Simulation summary

- bare Ti(0001), Si atom (in C4H10NSi; bonded to N and 2 C, and to 2 Ti of the surface) of reacted SiMe2(NMe2)2 (split into C4H10NSi (on Ti), 2 × H (on Ti) and C2H6N (on Ti)), coverage 0.84 per nm²: RPBE ΔSCF on r2SCAN+rVV10 geometries (remark: not checked against measurements; other products may be lower) core-level Si 2p3/2 binding-energy shift (relative to Si bonded to 2 N and 2 C in gaseous SiMe2(NMe2)2, after adding the adsorbate-free surface's work function) -1.38 eV
- bare In$_{0.5}$Ga$_{0.5}$As(110) surface, Si atom (in H2ISi; bonded to 2 H and I, and to As of the surface) of reacted SiH2I2 (split into H2ISi (on As) and I (on In)), 0.69 nm⁻² coverage: HSE06 ΔSCF on r2SCAN+rVV10 geometries (remark: not checked against measurements; the alloy is an ordered stand-in; other products may be lower) core-level Si 2p3/2 binding-energy shift (relative to Si bonded to 2 H and 2 I in gaseous SiH2I2) -2.03 eV
- pristine monoclinic HfO$_{2}$(001), Si atom (in C6H15O3Si; bonded to 3 O, and to O of the surface) of reacted Si(OEt)4 (split into C6H15O3Si (on Hf and O) and C2H5O (on Hf)), 0.95 nm⁻² coverage: HSE06 ΔSCF on r2SCAN+rVV10 geometries (remark: not checked against measurements; the surface is metastable, as it has a lower form; other products may be lower) core-level Si 2p3/2 binding-energy shift (relative to Si bonded to 4 O in gaseous Si(OEt)4) 1.37 eV
- hydroxylated anatase TiO$_{2}$(001) surface (4.7 terminal OH/nm²), Si atom (in C7H18NSi, which has no bond to the surface; bonded to N and 3 C) of reacted trimethyl(pyrrolidino)silane (turned into C7H18NSi (with H from the slab, with no bond to the surface)), 0.78 nm⁻² coverage: r2SCAN ΔSCF on r2SCAN+rVV10 geometries (remark: not checked against measurements; the real surface's full reconstruction is left out; other products may be lower) core-level Si 2p3/2 binding-energy shift (relative to Si bonded to N and 3 C in gaseous SiMe3(NC4H8)) 1.59 eV, initial-state part of the Si 2p3/2 shift (relative to Si bonded to N and 3 C in gaseous SiMe3(NC4H8)) 2.45 eV, final-state (screening) part of the Si 2p3/2 shift (relative to Si bonded to N and 3 C in gaseous SiMe3(NC4H8)) -0.86 eV
- adsorbate-free Pd(111), Si atom (in SiH; bonded to H, and to 3 Pd of the surface) of reacted SiH2I2 (split into SiH (on Pd), H (on Pd) and 2 × I (on Pd)), 0.95 nm⁻² coverage: r2SCAN ΔSCF on r2SCAN+rVV10 geometries (remark: not checked against measurements; other products may be lower) core-level Si 2p3/2 binding-energy shift (relative to Si bonded to 2 H and 2 I in gaseous SiH2I2, after adding the adsorbate-free surface's work function) -3.32 eV, initial-state part of the Si 2p3/2 shift (relative to Si bonded to 2 H and 2 I in gaseous SiH2I2, after adding the adsorbate-free surface's work function) -0.28 eV, final-state (screening) part of the Si 2p3/2 shift (relative to Si bonded to 2 H and 2 I in gaseous SiH2I2, after adding the adsorbate-free surface's work function) -3.04 eV
- adsorbate-free Cu(111), Si atom (bonded to 2 H and 2 N, and to 2 Cu of the surface) of intact adsorbed SiH2(NMe2)2, 1.14 nm⁻² coverage: RPBE ΔSCF on r2SCAN+rVV10 geometries (remark: not checked against measurements) core-level Si 2p3/2 binding-energy shift (relative to Si bonded to 2 H and 2 N in gaseous SiH2(NMe2)2, after adding the adsorbate-free surface's work function) -0.85 eV
- bare Si(100), with buckled dimers (p(2×2)), Si atom (bonded to 2 H and 2 N) of intact adsorbed SiH2(NHtBu)2, coverage 0.42 per nm²: r2SCAN ΔSCF on r2SCAN+rVV10 geometries (remark: not checked against measurements; at best metastable, as a reacted form is lower) core-level Si 2p3/2 binding-energy shift (relative to Si bonded to 2 H and 2 N in gaseous SiH2(NHtBu)2) 0.20 eV, initial-state part of the Si 2p3/2 shift (relative to Si bonded to 2 H and 2 N in gaseous SiH2(NHtBu)2) 2.03 eV, final-state (screening) part of the Si 2p3/2 shift (relative to Si bonded to 2 H and 2 N in gaseous SiH2(NHtBu)2) -1.83 eV
- amorphous Al$_{2}$O$_{3}$ bearing 7.2 fluorine atoms per square nanometer, Si atom (bonded to H and 3 Cl) of intact adsorbed SiHCl3, 0.90 nm⁻² coverage: PBEsol ΔSCF on r2SCAN+rVV10 geometries (remark: not checked against measurements; one small patch, and a learned potential made the glass; the surface is metastable, as it has a lower form; at best metastable, as a reacted form is lower) core-level Si 2p3/2 binding-energy shift (relative to Si bonded to H and 3 Cl in gaseous SiHCl3) 0.04 eV
- adsorbate-free Rh(111), Si atom (in C3H9Si; bonded to 3 C, and to Rh of the surface) of the adsorbed product of the step SiMe3(NMe2) → SiMe3* + NMe2*, 1.01 nm⁻² coverage: r2SCAN ΔSCF on r2SCAN+rVV10 geometries (remark: not checked against measurements; the product may have lower forms) core-level Si 2p3/2 binding-energy shift (relative to Si bonded to N and 3 C in gaseous SiMe3(NMe2), after adding the adsorbate-free surface's work function) -1.67 eV, initial-state part of the Si 2p3/2 shift (relative to Si bonded to N and 3 C in gaseous SiMe3(NMe2), after adding the adsorbate-free surface's work function) 0.96 eV, final-state (screening) part of the Si 2p3/2 shift (relative to Si bonded to N and 3 C in gaseous SiMe3(NMe2), after adding the adsorbate-free surface's work function) -2.63 eV
- adsorbate-free cubic-phase TaN(100) with structural distortion, Si atom (bonded to 3 H and Si, and to N of the surface) of intact adsorbed Si2H6, 0.65 nm⁻² coverage: RPBE ΔSCF on r2SCAN+rVV10 geometries (remark: not checked against measurements; the thin slab distorts; the surface is metastable, as it has a lower form; the slab is probably too thin, so it may be 0.4 eV off; at best metastable, as a reacted form is lower) core-level Si 2p3/2 binding-energy shift (relative to Si bonded to 3 H and Si in gaseous Si2H6, after adding the adsorbate-free surface's work function) -2.18 eV